Computed values

Within r2SCAN+rVV10, a free-standing (001) film of 6 cation layers cut from monoclinic (P21/c) HfO2 (2×1 cell, bare, doped with 1 La for Hf and 1 interstitial H per 53 Å² cell, dopants in the second cation layer) (remark: this method missed its lab check; includes a lasting rearrangement of the host; includes a move of the H to the surface) is found to have a segregation energy relative to the film center (negative if favorable) of -0.694 eV per La.

Within r2SCAN+rVV10, a free-standing (-111) slab of monoclinic (P21/c) ZrO2 with 6 cation layers (bare, doped with 1 La for Zr and 1 interstitial H per 44 Å² cell, dopants in the second cation layer) (remark: this method missed its lab check) is found to have a segregation energy relative to the film center (negative if favorable) of -0.074 eV per La.

a free-standing (-111) slab of monoclinic (P21/c) Hf0.5Zr0.5O2 with 6 cation layers (Hf and Zr in alternate planes, bare, doped with 1 La for Hf and 1 interstitial H per 44 Å² cell, dopants in the outermost cation layer) was studied in r2SCAN on r2SCAN+rVV10 geometries (remark: the same calculation in r2SCAN+rVV10 missed its lab check), where its segregation energy relative to the film center (negative if favorable) equals -2.659 eV per La.